dielectric-dependent PBE0 gives amorphous Al0.9Ba0.1O1.45 on monolayer MoSe2 (remark: a learned potential made the glass; this method failed its lab check) a computed insulator gap of 7.181 eV.

r2SCAN with hybrid band edges gives a-Al$_{2}$Mg$_{2}$O$_{5}$ on Si$_{3}$Ge (remark: a learned potential made the glass; this method failed its lab check) an electron barrier of 1.688 eV and a hole barrier of 3.988 eV.

HSE06 gives C impurity on the Si site at the interface between C54-phase TiSi$_{2}$(111) and Si(001) (1.12·10¹⁴ at./cm²) (remark: another sort of site lies lower; a lone dopant may differ; an idealized interface; the same calculation in r2SCAN failed its lab check) a segregation energy (from the interior of Si) of -1.32 eV, a segregation energy (from the interior of C54-TiSi2) of -3.05 eV, a partition energy (inside C54-TiSi2 less inside Si) of 1.73 eV and a shift of the electron barrier (doped less clean) of -0.02 eV.

r2SCAN+rVV10 with HSE06 band edges gives a R-3m KPrS$_{2}$(0001)/R3m MoS$_{2}$(0001) heterostructure (remark: 4f levels left out) a valence offset (film less substrate) of 0.82 eV and a conduction offset (film less substrate) of 2.49 eV.

r2SCAN+rVV10 predicts that the P6$_{3}$/mmc Co(0001)/P-3m1 TiSe$_{2}$(0001) interface has a work of separation of 1.38 J/m², a shortest distance across of 2.33 Å and a contact potential of -0.23 eV.

r2SCAN+rVV10 gives the Fd-3m LiZn(100)/F-43m CdTe(100) interface a shortest distance across of 2.65 Å and an interface dipole of -0.99 eV.

r2SCAN+rVV10 gives the P2$_{1}$/m HfSe$_{3}$(001)/Cmce LaOS(201) interface a work of separation of 0.27 J/m², a shortest distance across of 3.12 Å and an interface dipole of 0.36 eV.

HSE06 predicts that interfacial As-site C in the Al$_{0.5}$Ga$_{0.5}$As/GaAs(001) heterostructure (1.56·10¹⁴ at./cm²) has a segregation energy (from the interior of GaAs) of -0.21 eV, a segregation energy (from the interior of Al0.5Ga0.5As) of -0.07 eV and a partition energy (inside Al0.5Ga0.5As less inside GaAs) of -0.15 eV.

r2SCAN+rVV10 predicts that the F-43m HfPdSn(110)/Pnma YAlO$_{3}$(001) interface has a work of separation of 1.87 J/m², a shortest distance across of 2.03 Å and an interface dipole of 0.53 eV.

r2SCAN+rVV10 predicts that the F-43m CdTe(100)/P4/nmm CaHI(001) interface has a work of separation of 0.19 J/m², a shortest distance across of 3.41 Å and an interface dipole of 0.26 eV.

r2SCAN with HSE06 band edges predicts that a ScRh$_{3}$/6H-SiC(000-1) stack (remark: this method failed its lab check) has an electron barrier of 1.32 eV and a hole barrier of 1.59 eV.

r2SCAN+rVV10 with HSE06 band edges gives the Fm-3m Ir(110)/Pnma La$_{2}$TiO$_{5}$(001) contact (remark: this method failed a lab check: a barrier's change between two metals on one substrate) an electron barrier of 1.94 eV and a hole barrier of 3.16 eV.